Computed values

Q: What does r2SCAN give for rhombohedral LiMgHf2Rh4 in No. 166?
A: The (Vxx − Vyy)/Vzz at the Hf site is 0.00, the absolute value of the nuclear quadrupole coupling constant of hafnium is 15.9 MHz and the frequency of the uppermost Hf NQR line is 3.40 MHz.

Task: estimate the r2SCAN+rVV10 result for triclinic C26H20Eu2N4O18 in No. 2.
Answer: valence band effective density of states Nv at room temperature 9.8e+20 per cm³, energy separation to the next valence band of the same spin 0.00 eV and separation of the valence-band edges of the two spin channels 0.17 eV